DFT results

## LiAgV2O4F4 [P2/c]
r²SCAN results
electronic permittivity: 4.40
ionic permittivity: 7.56
refractive index: 2.10
birefringence: 0.387
reflectance below the gap: 0.126
electronic polarisability: 17.4 Å³ per formula unit